## Hf2ZrCo9 [R-3m]
r²SCAN results
modulus of the Hf atomic spin moment with SO coupling: 0.32 Bohr magnetons
modulus of the Zr atomic spin moment with SO coupling: 0.38 Bohr magnetons
net spin magnetisation including spin-orbit coupling: 11.02 μB per formula unit

## NpCoBeP2 [I-4m2]
r²SCAN results
volume per atom: 14.2 A^3/atom

## NdCr2Si2 [I4/mmm]
r²SCAN results
mean imaginary dielectric constant ε₂ due to interband transitions at wavelengths of 800 to 2500 nm: 19

## Zn4O(AsO4)2 [P21/c]
HSE results
calculated bandgap energy: 3.80 eV

## Zr3Ir2PtAl3 [P-62m]
r²SCAN results
formation energy per atom: -1.06 eV/atom

## Co7Ge4 [P-6m2]
r²SCAN results
Co 3d PDOS per atom integrated over occupied states: 7.9
mean energy of the filled cobalt 3d states measured from the Fermi level: -2.18 eV
Ge 4s PDOS per atom integrated over occupied states: 1.5
mean energy of the filled germanium 4s states measured from the Fermi level: -9.64 eV
Ge 4p PDOS per atom integrated over occupied states: 3.1
mean energy of the filled germanium 4p states measured from the Fermi level: -4.33 eV

## Zr3TcHg2 [P4/mmm]
r²SCAN results
formation energy per atom: -0.33 eV/atom

## SrBiO(AsO4) [P-1]
r²SCAN results
rate of change of the band gap with pressure: 16.9 meV/GPa
calculated V(dE_g/dV): -0.66 eV
calculated logarithmic volume derivative of the minimum direct bandgap: -0.66 eV
bulk modulus −V(∂P/∂V): 38.7 GPa